Relaxed structures from a DFT study of the reaction SiH4(g) → SiH3* + H* (dissociative adsorption; SiH3 goes to the Sb atom and H to the In atom) at two bonded surface atoms (bare In and bare Sb) on clean InSb(110)

They can include metastable forms and reference structures, such as a clean host or a free molecule. Learned potentials proposed many of the starting structures, and made any amorphous part.

A slab (H16In30Sb30Si), relaxed in r2SCAN+rVV10 with the first 24 atoms held:
77
Lattice="13.8336 0 0 0 13.0424 0 0 0 30" pbc="T T F"
H 0 1.01 6
H 4.611 1.01 6
H 9.222 1.01 6
H 2.306 3.898 6.024
H 6.917 3.898 6.024
H 11.528 3.898 6.024
H 0 7.532 6
H 4.611 7.532 6
H 9.222 7.532 6
H 2.306 10.419 6.024
H 6.917 10.419 6.024
H 11.528 10.419 6.024
In 0 0 7.429
In 4.611 0 7.429
In 9.222 0 7.429
Sb 2.306 4.891 7.429
Sb 6.917 4.891 7.429
Sb 11.528 4.891 7.429
In 0 6.521 7.429
In 4.611 6.521 7.429
In 9.222 6.521 7.429
Sb 2.306 11.412 7.429
Sb 6.917 11.412 7.429
Sb 11.528 11.412 7.429
In 2.303 3.164 9.686
In 6.918 3.164 9.687
In 11.527 3.167 9.687
Sb 4.61 8.057 9.75
In 2.303 9.687 9.687
In 6.918 9.687 9.686
In 11.527 9.687 9.687
Sb 4.61 1.534 9.758
Sb 9.223 1.533 9.758
Sb 13.831 1.533 9.757
Sb 9.222 8.053 9.759
Sb 13.832 8.053 9.76
Sb 2.303 4.752 12.037
Sb 6.918 4.753 12.038
Sb 11.527 4.756 12.038
In 0 6.398 12.028
In 4.61 6.388 12
In 9.22 6.398 12.027
Sb 2.304 11.286 12.032
Sb 6.916 11.284 12.034
Sb 11.525 11.284 12.034
In 4.611 12.927 12.029
In 9.219 12.928 12.031
In 13.831 12.925 12.027
Sb 0.002 1.548 14.315
Sb 4.613 1.55 14.32
Sb 9.213 1.55 14.32
Sb 4.608 8.068 14.262
Sb 9.219 8.069 14.31
Sb 13.832 8.069 14.312
In 2.307 3.198 14.437
In 6.913 3.208 14.444
In 11.525 3.19 14.428
In 2.308 9.711 14.413
In 6.91 9.71 14.415
In 11.526 9.714 14.418
In 9.217 5.928 16.109
In 13.831 5.926 16.108
In 4.602 5.989 16.128
In 4.614 12.437 16.101
In 9.217 12.436 16.101
In 13.829 12.437 16.098
Sb 11.524 4.549 16.927
Sb 2.308 4.56 16.93
Sb 6.901 4.575 16.937
Sb 2.307 11.06 16.918
Sb 6.913 11.051 16.925
Sb 11.525 11.061 16.924
H 4.436 7.811 17.72
H 2.446 7.807 19.091
Si 3.923 7.872 19.129
H 4.397 9.142 19.723
H 4.476 6.709 19.86

A slab (H16In30Sb30Si), relaxed in r2SCAN+rVV10 with the first 24 atoms held:
77
Lattice="13.8336 0 0 0 13.0424 0 0 0 30" pbc="T T F"
H 0 1.01 6
H 4.611 1.01 6
H 9.222 1.01 6
H 2.306 3.898 6.024
H 6.917 3.898 6.024
H 11.528 3.898 6.024
H 0 7.532 6
H 4.611 7.532 6
H 9.222 7.532 6
H 2.306 10.419 6.024
H 6.917 10.419 6.024
H 11.528 10.419 6.024
In 0 0 7.429
In 4.611 0 7.429
In 9.222 0 7.429
Sb 2.306 4.891 7.429
Sb 6.917 4.891 7.429
Sb 11.528 4.891 7.429
In 0 6.521 7.429
In 4.611 6.521 7.429
In 9.222 6.521 7.429
Sb 2.306 11.412 7.429
Sb 6.917 11.412 7.429
Sb 11.528 11.412 7.429
In 2.308 3.166 9.686
In 6.915 3.166 9.686
In 11.528 3.164 9.684
In 2.31 9.687 9.686
In 6.913 9.686 9.686
In 11.529 9.682 9.681
Sb 0.002 1.533 9.757
Sb 4.612 1.53 9.76
Sb 9.221 1.533 9.757
Sb 0.004 8.056 9.756
Sb 4.612 8.051 9.762
Sb 9.22 8.057 9.756
Sb 2.309 4.763 12.032
Sb 6.914 4.763 12.031
Sb 11.528 4.772 12.023
In 0.004 6.406 12.026
In 4.611 6.41 12.041
In 9.218 6.406 12.025
Sb 2.309 11.272 12.04
Sb 6.915 11.272 12.039
Sb 11.53 11.272 12.029
In 0.002 12.912 12.017
In 4.612 12.919 12.029
In 9.224 12.91 12.016
Sb 4.611 1.55 14.308
Sb 9.23 1.553 14.284
Sb 13.827 1.557 14.284
Sb 0.002 8.069 14.316
Sb 4.612 8.056 14.342
Sb 9.221 8.068 14.316
In 2.302 3.193 14.414
In 6.923 3.189 14.41
In 11.527 3.204 14.403
In 2.31 9.712 14.436
In 6.912 9.713 14.435
In 11.527 9.714 14.422
In 0.001 5.916 16.099
In 9.227 5.915 16.097
In 4.61 12.448 16.102
In 9.236 12.463 16.082
In 13.817 12.467 16.079
In 4.617 5.91 16.15
Sb 2.294 4.522 16.92
Sb 6.936 4.515 16.916
Sb 11.53 4.535 16.917
Sb 2.283 11.1 16.92
Sb 6.935 11.096 16.921
Sb 11.528 11.077 16.919
H 4.57 9.018 17.999
H 4.66 6.698 18.618
Si 4.607 8.092 19.153
H 3.381 8.228 19.97
H 5.822 8.321 19.967

A slab (H16In30Sb30Si), relaxed in r2SCAN+rVV10 with the first 24 atoms held:
77
Lattice="13.8336 0 0 0 13.0424 0 0 0 30" pbc="T T F"
H 0 1.01 6
H 4.611 1.01 6
H 9.222 1.01 6
H 2.306 3.898 6.024
H 6.917 3.898 6.024
H 11.528 3.898 6.024
H 0 7.532 6
H 4.611 7.532 6
H 9.222 7.532 6
H 2.306 10.419 6.024
H 6.917 10.419 6.024
H 11.528 10.419 6.024
In 0 0 7.429
In 4.611 0 7.429
In 9.222 0 7.429
Sb 2.306 4.891 7.429
Sb 6.917 4.891 7.429
Sb 11.528 4.891 7.429
In 0 6.521 7.429
In 4.611 6.521 7.429
In 9.222 6.521 7.429
Sb 2.306 11.412 7.429
Sb 6.917 11.412 7.429
Sb 11.528 11.412 7.429
In 2.306 3.165 9.686
In 6.922 3.164 9.685
In 11.53 3.167 9.687
In 2.307 9.687 9.686
In 6.919 9.687 9.687
In 11.531 9.686 9.686
Sb 0.001 1.534 9.757
Sb 4.614 1.535 9.757
Sb 9.227 1.533 9.758
Sb 0.003 8.052 9.76
Sb 4.614 8.056 9.751
Sb 9.225 8.054 9.759
Sb 2.306 4.753 12.038
Sb 6.924 4.753 12.035
Sb 11.532 4.758 12.037
In 0.005 6.4 12.031
In 4.616 6.388 12.002
In 9.226 6.4 12.027
Sb 2.309 11.284 12.032
Sb 6.92 11.284 12.035
Sb 11.529 11.283 12.034
In 0.003 12.924 12.026
In 4.614 12.927 12.027
In 9.225 12.926 12.027
Sb 0.003 1.545 14.316
Sb 9.219 1.549 14.316
Sb 4.616 1.554 14.314
Sb 0.002 8.072 14.314
Sb 4.61 8.063 14.267
Sb 9.219 8.068 14.312
In 2.307 3.196 14.437
In 6.919 3.205 14.438
In 11.528 3.189 14.425
In 2.313 9.712 14.415
In 6.909 9.71 14.417
In 11.526 9.712 14.415
In 9.219 5.924 16.106
In 13.83 5.926 16.106
In 4.609 5.977 16.125
In -0.001 12.433 16.101
In 4.62 12.447 16.101
In 9.22 12.437 16.099
Sb 11.525 4.545 16.926
Sb 2.309 4.562 16.929
Sb 6.907 4.562 16.933
Sb 2.316 11.065 16.918
Sb 6.915 11.054 16.926
Sb 11.526 11.058 16.921
H 4.507 7.778 17.762
H 2.462 7.861 19.05
Si 3.938 7.875 19.146
H 4.429 9.137 19.745
H 4.422 6.702 19.913

A slab (H16In30Sb30Si), relaxed in r2SCAN+rVV10 with the first 24 atoms held:
77
Lattice="13.8336 0 0 0 13.0424 0 0 0 30" pbc="T T F"
H 0 1.01 6
H 4.611 1.01 6
H 9.222 1.01 6
H 2.306 3.898 6.024
H 6.917 3.898 6.024
H 11.528 3.898 6.024
H 0 7.532 6
H 4.611 7.532 6
H 9.222 7.532 6
H 2.306 10.419 6.024
H 6.917 10.419 6.024
H 11.528 10.419 6.024
In 0 0 7.429
In 4.611 0 7.429
In 9.222 0 7.429
Sb 2.306 4.891 7.429
Sb 6.917 4.891 7.429
Sb 11.528 4.891 7.429
In 0 6.521 7.429
In 4.611 6.521 7.429
In 9.222 6.521 7.429
Sb 2.306 11.412 7.429
Sb 6.917 11.412 7.429
Sb 11.528 11.412 7.429
In 2.303 3.143 9.652
In 6.914 3.162 9.683
In 11.528 3.164 9.688
In 2.313 9.688 9.69
In 6.913 9.683 9.681
In 11.519 9.689 9.685
Sb 4.612 1.522 9.766
Sb 9.221 1.534 9.757
Sb 13.829 1.52 9.765
Sb 4.612 8.049 9.767
Sb 9.22 8.051 9.763
Sb 13.83 8.065 9.753
Sb 2.307 4.792 11.946
Sb 6.92 4.762 12.025
Sb 11.52 4.762 12.038
In 4.629 6.408 12.049
In 9.217 6.412 12.045
In 13.819 6.407 12.016
Sb 6.924 11.273 12.03
Sb 11.511 11.283 12.032
In -0.001 12.902 12.035
In 4.614 12.905 12.035
In 9.213 12.936 12.033
Sb 2.306 11.259 12.057
In 2.323 3.145 14.233
Sb 4.638 1.54 14.318
Sb 13.828 1.544 14.31
Sb 9.179 1.565 14.315
Sb 9.201 8.059 14.347
Sb 13.832 8.102 14.289
In 11.509 3.172 14.409
In 6.893 3.267 14.446
Sb 4.628 7.983 14.368
In 6.871 9.702 14.411
In 11.503 9.721 14.419
In 2.375 9.687 14.453
In 9.178 5.908 16.149
In 13.622 5.985 16.082
In 0.01 12.439 16.102
In 4.607 12.441 16.122
In 9.207 12.446 16.088
Sb 2.376 4.907 16.463
In 4.877 6.452 16.739
Sb 2.304 11.062 16.945
Sb 6.915 11.055 16.92
Sb 11.521 11.083 16.916
Sb 6.905 4.513 16.976
Sb 11.47 4.483 16.955
H 0.785 2.318 17.897
H 3.181 2.037 17.969
H 4.597 7.453 18.13
Si 2.074 3.015 18.155
H 2.092 3.508 19.553

A slab (H16In30Sb30Si), relaxed in r2SCAN+rVV10 with the first 24 atoms held:
77
Lattice="13.8336 0 0 0 13.0424 0 0 0 30" pbc="T T F"
H 0 1.01 6
H 4.611 1.01 6
H 9.222 1.01 6
H 2.306 3.898 6.024
H 6.917 3.898 6.024
H 11.528 3.898 6.024
H 0 7.532 6
H 4.611 7.532 6
H 9.222 7.532 6
H 2.306 10.419 6.024
H 6.917 10.419 6.024
H 11.528 10.419 6.024
In 0 0 7.429
In 4.611 0 7.429
In 9.222 0 7.429
Sb 2.306 4.891 7.429
Sb 6.917 4.891 7.429
Sb 11.528 4.891 7.429
In 0 6.521 7.429
In 4.611 6.521 7.429
In 9.222 6.521 7.429
Sb 2.306 11.412 7.429
Sb 6.917 11.412 7.429
Sb 11.528 11.412 7.429
In 2.305 3.145 9.652
In 6.915 3.162 9.683
In 11.53 3.163 9.687
In 2.315 9.687 9.689
In 6.914 9.683 9.681
In 11.521 9.688 9.685
Sb 4.613 1.522 9.766
Sb 9.223 1.535 9.756
Sb 13.832 1.521 9.765
Sb 4.614 8.048 9.767
Sb 9.222 8.052 9.762
Sb 13.832 8.064 9.754
Sb 2.31 4.79 11.949
Sb 6.924 4.764 12.023
Sb 11.522 4.76 12.038
In 4.631 6.407 12.05
In 9.223 6.414 12.046
In 13.821 6.405 12.018
Sb 6.929 11.276 12.027
Sb 11.514 11.283 12.032
In 0.003 12.901 12.033
In 4.617 12.904 12.036
In 9.218 12.939 12.033
Sb 2.31 11.258 12.056
In 2.326 3.139 14.234
Sb 4.645 1.541 14.317
Sb 13.83 1.542 14.31
Sb 9.182 1.565 14.317
Sb 0.004 8.102 14.291
Sb 9.208 8.059 14.349
In 11.511 3.172 14.41
In 6.899 3.271 14.444
Sb 4.635 7.987 14.365
In 6.878 9.704 14.406
In 11.508 9.722 14.42
In 2.38 9.687 14.453
In 13.623 5.988 16.085
In 0.02 12.437 16.102
In 4.613 12.442 16.12
In 9.215 12.445 16.09
In 9.178 5.908 16.151
Sb 2.378 4.906 16.46
In 4.871 6.455 16.735
Sb 2.314 11.059 16.946
Sb 6.92 11.057 16.916
Sb 11.53 11.08 16.919
Sb 6.902 4.515 16.973
Sb 11.472 4.484 16.956
H 0.93 2.206 17.854
H 3.329 2.179 18.124
H 4.577 7.45 18.127
Si 2.117 3.039 18.187
H 1.969 3.573 19.561

A slab (H16In30Sb30Si), relaxed in r2SCAN+rVV10 with the first 24 atoms held:
77
Lattice="13.8336 0 0 0 13.0424 0 0 0 30" pbc="T T F"
H 0 1.01 6
H 4.611 1.01 6
H 9.222 1.01 6
H 2.306 3.898 6.024
H 6.917 3.898 6.024
H 11.528 3.898 6.024
H 0 7.532 6
H 4.611 7.532 6
H 9.222 7.532 6
H 2.306 10.419 6.024
H 6.917 10.419 6.024
H 11.528 10.419 6.024
In 0 0 7.429
In 4.611 0 7.429
In 9.222 0 7.429
Sb 2.306 4.891 7.429
Sb 6.917 4.891 7.429
Sb 11.528 4.891 7.429
In 0 6.521 7.429
In 4.611 6.521 7.429
In 9.222 6.521 7.429
Sb 2.306 11.412 7.429
Sb 6.917 11.412 7.429
Sb 11.528 11.412 7.429
In 2.305 3.143 9.653
In 6.916 3.16 9.681
In 11.532 3.16 9.683
In 2.317 9.689 9.689
In 6.914 9.682 9.682
In 11.523 9.688 9.684
Sb -0.001 1.519 9.769
Sb 4.615 1.522 9.767
Sb 9.223 1.535 9.753
Sb 4.614 8.048 9.767
Sb 0.002 8.065 9.752
Sb 9.222 8.051 9.763
Sb 2.31 4.785 11.954
Sb 6.925 4.759 12.021
Sb 11.525 4.757 12.032
In 4.632 6.403 12.047
In 9.224 6.407 12.043
In 13.822 6.402 12.011
Sb 6.931 11.28 12.025
Sb 11.515 11.292 12.026
In 0.006 12.906 12.042
In 4.619 12.909 12.042
In 9.218 12.943 12.033
Sb 2.314 11.261 12.057
In 2.325 3.136 14.242
Sb 4.645 1.543 14.33
Sb 13.832 1.542 14.328
Sb 9.186 1.567 14.318
Sb 0 8.108 14.274
Sb 9.211 8.058 14.34
In 11.513 3.176 14.407
In 6.901 3.273 14.448
Sb 4.641 7.985 14.36
In 2.383 9.676 14.442
In 6.881 9.703 14.4
In 11.506 9.726 14.408
In 9.191 5.914 16.149
In 13.638 5.998 16.07
In 0.024 12.423 16.107
In 4.616 12.432 16.12
In 9.219 12.448 16.091
Sb 2.389 4.914 16.457
In 4.881 6.465 16.738
Sb 11.488 4.495 16.95
Sb 2.32 11.037 16.936
Sb 6.927 11.05 16.911
Sb 11.527 11.07 16.914
Sb 6.913 4.524 16.973
H 2.015 1.783 17.671
H 4.584 7.46 18.13
Si 2.052 3.145 18.279
H 0.775 3.38 18.995
H 3.176 3.203 19.247
